Simulation summary

CsNO<sub>3</sub> (caesium nitrate) (space group R32, #155)
functional: GGA-PBEsol
lowest optical phonon at the zone centre (negative if imaginary): -53.60 cm⁻¹
mean electronic relative permittivity: 2.122
long-wavelength refractive index (mean over directions): 1.457
birefringence (extraordinary less ordinary index): -0.161
lab value: CsNO3 (hexagonal, P31): refractive index = 1.55

BaNiZnBr<sub>6</sub> (space group P312, #149)
functional: HSE
lowest optical phonon at the zone centre (negative if imaginary): 41.80 cm⁻¹